According to r2SCAN with a full core hole, an O atom (neighbours Ga at 1.80 Å (which has 4 O), In at 2.08 Å (6 O), In at 2.31 Å (5 O)) in amorphous InGaZnO4 quenched at 3 K/ps (sample 1, generated by quenching, no defect introduced, smeared by 1 eV, energy axis anchored to the peak position measured for ZnO) (remark: such values missed their lab check; a learned potential made the glass) has an O K-edge absorption threshold (taken at a cross-section of 0.25 Mb) of 531.69 eV, an O K-edge XAS centroid (528–548 eV) of 538.36 eV, a location of the 1st of 2 maxima in the O K-edge absorption cross-section of 533.1 eV and a hν at the 2nd of 2 O K-edge absorption maxima of 537.7 eV.